According to DFT (PBEsol), a neutral magnesium vacancy defect (VMg) (next to 3 In and 9 Mg) in InMg5 [P-62m, no. 189] (Mg-rich limit, 36-atom supercell) has a formation energy of 0.51 eV.